At the r2SCAN+rVV10 level, Hf1 O5 Te1 in C2/c shows a bulk modulus B0 of 215 GPa.
At the DFT (r2SCAN) level, Ga2 Sm1 Zn2 in I4/mmm shows a bulk modulus B0 of 87 GPa.
According to DFT (r2SCAN), C1 Fe10 Ga3 La1 in Fmm2 has a bulk modulus B0 of 132 GPa.
According to DFT (r2SCAN), gamma-brass Ni2Zn11 has a bulk modulus B0 of 118 GPa.
At the DFT (r2SCAN) level, Hf4 Ru5 Ta1 in P4/mmm shows a bulk modulus B0 of 219 GPa.
At the r2SCAN+rVV10 level, GdHCl2 in P63/mmc shows a bulk modulus B0 of 31 GPa.
At the r2SCAN+rVV10 level, ThBi in Fm-3m shows a bulk modulus B0 of 79 GPa.
According to r2SCAN+rVV10, Sc3ZrO6 in P21/m has a bulk modulus B0 of 205 GPa.
According to DFT (r2SCAN), Na1 O6 Te1 V1 in P-31c has a bulk modulus B0 of 67 GPa.
According to DFT (r2SCAN), double perovskite La2ZnTiO6 has a bulk modulus B0 of 165 GPa.
At the DFT (r2SCAN) level, Ge2 Ir1 Y1 in Immm shows a bulk modulus B0 of 134 GPa.
According to DFT (r2SCAN), C1 Cr2 Ga1 in P6_3/mmc has a bulk modulus B0 of 145 GPa. Experiment gives it a bulk modulus of 188 GPa (MAX phase).
According to r2SCAN+rVV10, Hg1 In4 Se1 Te2 in Cm has a bulk modulus B0 of 23 GPa.
According to r2SCAN+rVV10, HgNi2Se3 in P-3m1 has a bulk modulus B0 of 66 GPa.
At the DFT (PBEsol) level, Cr5 Si1 in P-3m1 shows a bulk modulus B0 of 271 GPa.
According to DFT (r2SCAN), Al6 Mn5 in Immm has a bulk modulus B0 of 101 GPa.